Computed values

At the PBE0@PBE level, Sn3HfF10 (No. 47) (at 6 GPa) shows a calculated band gap of 3.9 eV.
At the HSE06 level, NaLaTi2O6 (sodium lanthanum titanate) (No. 38) (+5.4% shear strain between [010] and [001]) shows a calculated band gap of 3.7 eV.
At the PBE level, ScGeSbTe4 (No. 119) (-0.75% biaxial strain in the (001) plane) shows a calculated band gap of 0.0 eV.
According to HSEsol, Ba2TiSnO6 (No. 99) (+1% biaxial strain in the (001) plane) has a calculated band gap of 3.5 eV.
At the PBE level, a sheet of VSnS2Se2 (on the lattice of TaSnS2Se2) shows a calculated band gap of 0.0 eV.
According to rev-vdW-DF2, ordered MgSe0.75S0.25 (No. 221) (+2.4% shear strain between [001] and [110]) has a calculated band gap of 1.9 eV.
At the HSE06@PBE level, Ta2O5 (Cmmm) (-1.5% biaxial strain in the (010) plane) shows a calculated band gap of 4.1 eV. When Ta2O5 (phase not stated) is measured, the band gap is 4.0 eV (n-type).
According to r2SCAN, CoIr2 (No. 164) (+3% biaxial strain in the (0001) plane) has a calculated band gap of 0.0 eV.
According to WC, a nanosheet of Zr2SSe2Te (-1% biaxial strain in its plane) has a calculated band gap of 0.0 eV.
According to HSE06@PBE, a nanosheet of ordered Hf0.4Zr0.6S2 (+1.2% biaxial strain in its plane) has a calculated band gap of 2.4 eV.
At the GW (G0W0@PBE) level, ordered Sn0.5Ge0.5O2 (No. 14) (+1.6% biaxial strain in the (001) plane) shows a calculated band gap of 1.5 eV.
At the GW (G0W0@PBE) level, zinc-blende Si0.5Ge0.5 (No. 216) (+1% uniaxial strain along [111]) shows a calculated band gap of 1.0 eV. As measured, Si0.5Ge0.5 (alloy, amorphous) has an optical gap of 1.43 eV (film, hydrogenated a-Si,Ge:H, about 50 at.% Ge, magnetron sputtered, Tauc plot).
At the HSE06@PBE level, GeZrO3 (No. 87) (at 0.5 GPa) shows a calculated band gap of 2.9 eV.
According to PBE0@PBE, ZnSnO3 (R3c) (-3.6% biaxial strain in the (0001) plane, other dimensions held) has a calculated band gap of 4.0 eV. Experiment gives unstrained ZnSnO3 (R3c) a band gap of 3.4 eV.
At the r2SCAN level, CaCl2 (Fm-3m) shows a calculated band gap of 5.4 eV. When CaCl2 (Pnnm) is measured, the band gap is 10.5 eV (single crystal, XPS and quantum yield).
At the WC level, TaWC2 (No. 12) shows a calculated band gap of 0.0 eV.